Computed values

According to r2SCAN (VASP, unrelaxed, k points: 4, spin orbit: False), In for Ge in plane 5 (site 3, with 2 Ge and 2 Si as neighbours) at a contact of amorphous Ti0.50(Si,Ge)0.50 on Si0.5Ge0.5, sample 10 has a segregation energy relative to the bulk of -0.41 eV and a change in n-type Schottky barrier height of 0.735 eV.

At the HSE06 with spin–orbit coupling level, sample 2 of the contact of amorphous Pt0.50Si0.50 on silicon with Si replaced by Sb at plane 2, site 4 (4 Si neighbours) shows a segregation energy relative to the bulk of -1.06 eV and a change in n-type Schottky barrier height of -0.376 eV.

At the r2SCAN (VASP, unrelaxed, k points: 4, spin orbit: False) level, the B_Si defect coordinated to 3 Hf and 3 Si at site 2 in plane 1 of Si/a-Hf0.50Si0.50 junction sample 3 shows a segregation energy relative to the bulk of -1.24 eV and a change in n-type Schottky barrier height of 0.054 eV.

According to HSE06 with spin–orbit coupling, Sb_i in the a-Zr0.50Si0.50 layer of a contact to Si (site 2, coordination 4 Zr + 5 Si, sample 2) has a segregation energy relative to the bulk of -1.25 eV and a change in n-type Schottky barrier height of 0.05 eV.

At the HSE06 with spin–orbit coupling level, the boron dopant replacing germanium at site 6 of atomic plane 2 (coordinated by 3 Ge and 1 Si) at the interface between Si0.5Ge0.5 and amorphous Ti0.50(Si,Ge)0.50, wide sample 6 shows a segregation energy relative to the bulk of -0.58 eV and a change in n-type Schottky barrier height of 0.155 eV.

At the r2SCAN (VASP, unrelaxed, k points: 3) level, silicon contacted by amorphous Ti0.50Si0.50 (wide sample 6) with the Si atom at site 5 of plane 1 (first neighbours: 1 Ti, 4 Si) replaced by P shows a segregation energy relative to the bulk of -0.4 eV and a change in n-type Schottky barrier height of -0.089 eV.

According to HSE06 with spin–orbit coupling, the S dopant occupying Si site 2 in layer 3 of an amorphous Ti0.33(Si,Ge)0.67 contact to Si0.5Ge0.5 (1 Ge and 3 Si nearest neighbors, sample 4) has a segregation energy relative to the bulk of -1.25 eV and a change in n-type Schottky barrier height of -0.201 eV.

According to HSE06 (VASP, unrelaxed, k points: 2, spin orbit: False), the Sb_Si defect coordinated to 2 Ti and 2 Si at site 2 in plane 1 of Si/a-Ti0.50Si0.50 junction sample 10 has a segregation energy relative to the bulk of -1.66 eV and a change in n-type Schottky barrier height of -0.280 eV.

At the HSE06 with spin–orbit coupling level, Sb for Ge in plane 3 (site 4, with 1 Ti, 1 Ge and 3 Si as neighbours) at a contact of amorphous Ti0.33(Si,Ge)0.67 on Si0.5Ge0.5, sample 4 shows a segregation energy relative to the bulk of -0.44 eV and a change in n-type Schottky barrier height of -0.244 eV.

At the r2SCAN (our DFT code, on VASP's structure) level, the S_Si defect coordinated to 2 Ti and 3 Si at site 2 in plane 1 of Si/a-Ti0.50Si0.50 junction sample 13 shows a segregation energy relative to the bulk of -1.56 eV and a change in n-type Schottky barrier height of -0.180 eV.

According to HSE06 with spin–orbit coupling, In for Si in plane 3 (site 1, with 4 Si as neighbours) at a contact of amorphous Ti0.50Si0.50 on Si, sample 11 has a segregation energy relative to the bulk of -0.82 eV and a change in n-type Schottky barrier height of 0.178 eV.

At the HSE06 with spin–orbit coupling level, sample 2 of the contact of amorphous Ti0.50(Si,Ge)0.50 on Si0.5Ge0.5 with Ge replaced by P at plane 4, site 3 (1 Ge and 3 Si neighbours) shows a segregation energy relative to the bulk of -0.6 eV and a change in n-type Schottky barrier height of -0.485 eV.

According to r2SCAN (VASP, relaxed, k points: 4), Ga for Si in plane 1 (site 1, with 3 Ti, 2 Ge and 1 Si as neighbours) at a contact of amorphous Ti0.62(Si,Ge)0.38 on Si0.5Ge0.5, sample 3 has a segregation energy relative to the bulk of -0.63 eV, a change in n-type Schottky barrier height of -0.038 eV and a dopant-induced volume change of 2.99 Å³.

According to r2SCAN (our DFT code, on VASP's structure), sample 14 of the contact of amorphous Ti0.50Si0.50 on silicon with Si replaced by As at plane 3, site 4 (4 Si neighbours) has a segregation energy relative to the bulk of -0.82 eV and a change in n-type Schottky barrier height of -0.07 eV.

According to r2SCAN (VASP, relaxed, k points: 4), B in a void of the film (site 1, with 3 Ti and 5 Ge as neighbours) at a contact of amorphous Ti0.50Ge0.50 on Ge, sample 2 has a segregation energy relative to the bulk of 0.33 eV, a change in n-type Schottky barrier height of 0.07 eV and a dopant-induced volume change of 5.49 Å³.

According to HSE06 with spin–orbit coupling, Se_Ge on the film side of the a-Ti0.62(Si,Ge)0.38/Si0.5Ge0.5 interface (site 6, coordinated by 7 Ti and 2 Si, sample 4) has a segregation energy relative to the bulk of -2.10 eV and a change in n-type Schottky barrier height of -0.04 eV.

According to HSE06 (VASP, unrelaxed, k points: 2), Al for Ge in plane 1 (site 4, with 3 Ti, 2 Ge and 1 Si as neighbours) at a contact of amorphous Ti0.50(Si,Ge)0.50 on Si0.5Ge0.5, sample 9 has a segregation energy relative to the bulk of -0.62 eV and a change in n-type Schottky barrier height of 0.263 eV.

At the HSE06 with spin–orbit coupling level, sample 2 of the contact of amorphous Ti0.50Si0.50 on silicon with Si replaced by Ga at plane 3, site 1 (4 Si neighbours) shows a segregation energy relative to the bulk of -1.31 eV and a change in n-type Schottky barrier height of 0.260 eV.

At the r2SCAN (VASP, relaxed) level, B for Si in plane 5 (site 2, with 4 Si as neighbours) at a contact of amorphous Ti0.50Si0.50 on Si, sample 20 shows a segregation energy relative to the bulk of -0.21 eV, a change in n-type Schottky barrier height of 1.163 eV and a dopant-induced volume change of -11.1 Å³.